{"compound": "thermal Mo ALD on Mo(110) (Mo(acac)3 + H2)", "system": "doses: 10 Pa for 2 s then 100 Pa for 10 s, with 5 s purges, acac: acetylacetonate", "method": "a mean-field microkinetic model on RPBE//rev-vdW-DF2 (worse than guessing on published processes)", "remark": "this model missed its lab check; the precursor already loosens a ligand as it lands; the model has no sink for the precursor's carbon, so any that stays limits growth; no growth of Mo, with solid Mo2C favoured; that may be false, as this functional puts deposition too far uphill", "net Mo growth per cycle (100 °C) [atoms/nm²]": 0.00, "net Mo growth per cycle (200 °C) [atoms/nm²]": 0.00, "net Mo growth per cycle (400 °C) [atoms/nm²]": 0.00}
{"compound": "bare (0001)-oriented ruthenium surface", "system": "ordered monolayer of the thiol C12H10S (R-SH → RS* + ½ H2, R = biphenyl-4-yl), 4.54 molecules per nm², 2 per cell", "method": "optB88-vdW on rev-vdW-DF2 geometries", "remark": "not checked against measurements; noisy by about 0.05 eV", "work function of the uncoated surface [eV]": 5.32}
{"compound": "Si–C bond-breaking reaction of Si(OH)3-CH2CH2SiH3 (a cluster modeling SiC or SiCO) with OH⁻ in water", "system": "3 further explicit waters, etchant at 1 mol/L, associative path", "method": "LC-ωPBE-D3(BJ)/SMD//B3LYP-D4", "remark": "this method missed its lab check; the change with temperature is unreliable", "log10 of the Eyring rate per bond in s⁻¹ (80 °C, 1 mol/L of etchant)": -11.1}
{"compound": "the reaction CH3C(O)CHO* + O* → CH3C(O)CO* + OH* on Cu(111)", "method": "RPBE//rev-vdW-DF2", "activation barrier from the separately adsorbed reactants [eV]": 0.96}
{"compound": "fragmentation of gaseous AsClBr2⁺ to AsClBr⁺ and a neutral Br atom", "method": "ωB97M-V//ωB97X-D3(BJ)", "remark": "not checked against measurements", "dissociation energy at 0 K [eV]": 1.03}
{"compound": "CH2 on Al-terminated theta-phase CuAl2(001) with a preadsorbed CH3 density of 8.2 × 10¹⁴ cm⁻²", "system": "1.46 nm² cell", "method": "rev-vdW-DF2", "remark": "the surface itself rearranges; the layer rearranges into a higher form than its reference, and a lower one may exist", "net Bader charge on the adsorbate [e]": -1.40, "work function change on adsorption [eV]": 0.06, "highest harmonic wavenumber of the adsorbate [cm-1]": 3082}
{"compound": "wurtzite GaN with La on 8.33% of the cation sites", "system": "stress-free, one quasi-random Ga44La4N48 cell", "method": "GGA-PBEsol", "remark": "not checked against measurements", "static permittivity perpendicular to c (at fixed strain)": 11.77, "static permittivity along c (at fixed strain)": 13.23}
{"compound": "Fe_Ti–V_O defect complex at the 180° (100) domain wall in tetragonal PbTiO3", "system": "with a and b clamped to SrTiO3, charge +1, defect at (0.5, 0.5, 0.5) and (0.5, 0.5, 0) of the non-polar parent's cell, one defect per 65 Å² of wall", "method": "r²SCAN+rVV10", "shortest bond of Fe (at its best place at the wall) [Å]": 1.91, "Bader charge of Fe (at its best place at the wall) [e]": 1.81, "magnetic moment of Fe (at its best place at the wall) [μB]": 4.02, "shortest bond of Fe (in its preferred domain) [Å]": 1.94, "Bader charge of Fe (in its preferred domain) [e]": 1.80, "magnetic moment of Fe (in its preferred domain) [μB]": 4.02}
{"compound": "first transition state in the aqueous cleavage of the Si-N bond of SiH2(NH2)-NHSiH3 (a cluster model of hydrogen-rich nitride or polysilazane) by H3PO4", "system": "3 further explicit waters, etchant at 1 mol/L, associative path; at this point: Si-O forms", "method": "B3LYP-D4/C-PCM", "Si-N distance (bond to the leaving group) [Å]": 1.708, "magnitude of the imaginary frequency [cm-1]": 87, "Si-O distance (forming bond) [Å]": 2.274, "angle between the forming bond and the bond to the leaving group [degrees]": 84}
{"compound": "monoclinic HfO2", "space_group": "P21/c", "system": "Cr_{Hf}, charge +1, spin 1/2, about C1 symmetry, nucleus: O with 1 Cr at 2.07 Å and 3 Hf at 2.17 to 2.29 Å, 2.07 Å from the atom with the most spin", "method": "HSE06 hybrid DFT", "isotropic ¹⁷O hyperfine coupling a [MHz]": 1.03, "axial ¹⁷O hyperfine coupling b (A∥ = a + 2b) [MHz]": 3.90, "quadrupole coupling eQVzz/h of ¹⁷O [MHz]": -2.84, "field-gradient asymmetry η": 0.31, "net spin on the atom (in its Voronoi cell) [electrons]": -0.005, "net p spin on the atom (in its PAW sphere) [electrons]": -0.010}
{"compound": "reaction Co(OH)2(g) → Co(OH)(g) + OH(g)", "method": "CCSD(T)//ωB97X-D3(BJ)", "remark": "not checked against measurements", "bond dissociation energy at 0 K [eV]": 4.51}
{"compound": "amorphous InGaO_x (In/Ga = 1/2)", "system": "In atom (neighbours O at 2.10, 2.11, 2.13, 2.26, 2.31 and 2.34 Å; nearest metal Ga at 3.09 Å; 4.88 Å from the defect) at an O vacancy (charge +1; the missing O was bonded to 3 Ga; nearest metals Ga at 1.9 Å, Ga at 2.0 Å, Ga at 2.5 Å, In at 3.2 Å and Ga at 3.3 Å)", "method": "r2SCAN meta-GGA", "remark": "a learned potential made the glass; it may ionize in a larger cell; this form is never the stable one in HSE06", "net s spin on the atom (in its PAW sphere) [electrons]": 0.003, "net p spin on the atom (in its PAW sphere) [electrons]": 0.001, "net d spin on the atom (in its PAW sphere) [electrons]": 0.000}